First-principles data

ZnSn (P-6m2, No. 187) was studied in rMS-RPBEl, where its V/N equals 21.7 Å3/atom. Ba3CaSe4 (Cmmm) was studied in DFT-LDA, where its elastic Debye temperature θD equals 237.2 K. Within DFT (PBEsol), SrSiF (R-3m) is found to have a me* of 0.29 m0. Ga3N2As (Imm2) was studied in WC, where its density of states within about 0.4 eV of the Fermi energy equals 0.046 states/eV per atom. Within PET-MAD-S 1.6+D3(BJ) (machine-learned potential), antifluorite Li2O (+0.8% (110) biaxial strain) is found to have an E(ε) − E(0) of 0.692 meV/atom and an avg. in-plane stress (+ = tension) of 1.772 GPa. Within HISS, CaTiPt2In (I-4m2, No. 119) (remark: without LO-TO splitting) is found to have a maximum zone-center phonon frequency (no LO-TO splitting) of 233 cm-1. Within HSE06 hybrid DFT, YRhIn2 (Cmcm) (-0.8% biaxial strain in the (100) plane) (remark: without LO-TO splitting) is found to have a maximum zone-center phonon frequency (no LO-TO splitting) of 179 cm-1. Within DFT (PBEsol), NaYBi2O6 (R3, No. 146) (remark: doubtful) is found to have a static dielectric constant κ of 22.3. Within DFT (PBEsol), AgInSe2O8 (C2/m, No. 12) is found to have a bulk modulus of 39 GPa. ordered Hg0.4Cd0.6S0.4Te0.6 (R3m, No. 160) was studied in DFT-LDA, where its calculated band gap equals 0.00 eV. Within rMS-RPBEl, AuIn (Pnma) is found to have a V/N of 21.1 Å3/atom. ordered Si0.5Ge0.5 (I2_12_12_1, No. 24) was studied in HSE06 hybrid DFT, where its calculated band gap equals 1.00 eV. When Si0.5Ge0.5 (alloy, amorphous) is measured, the optical gap is 1.45 eV (film, hydrogenated a-Si,Ge:H, about 50 at.% Ge, glow discharge, Tauc plot). Within DFT (PBEsol), FeTaO4 (I-4m2) (-3.6% biaxial strain in the (001) plane, other dimensions held) is found to have a max. Γ phonon freq. (computed cell) of 1048 cm-1, an E(ε) − E(0) of 52.05 meV/atom and an avg. in-plane stress (+ = tension) of -20.50 GPa. PbTe (P6_3/mmc, No. 194) (+1.2% (11-20) biaxial strain) was studied in GFN1-xTB (tight binding), where its E(ε) − E(0) equals 2.477 meV/atom and its avg. in-plane stress (+ = tension) equals 1.161 GPa. Within r2SCAN meta-GGA, Cd5Mn3Se4Te4 (R3m) (remark: not the ground state) is found to have an E_f of -0.67 eV atom⁻¹. FeRh2In (R-3m, No. 166) (+2% biaxial strain parallel to (0001), zero out-of-plane strain) was studied in SevenNet-0 (machine-learned potential) (remark: not the ground state), where its max. Γ phonon freq. (computed cell) equals 169.0 cm-1, its E(ε) − E(0) equals 12.98 meV/atom and its avg. in-plane stress (+ = tension) equals 6.338 GPa.